Computed values

With r2SCAN+rVV10, we obtain for Hf3Te2(001) [I4/mmm]/LaCuO2(01-12) [R-3m] (remark: this method failed a lab check: work of separation) an ideal work of separation of 0.422 J m⁻².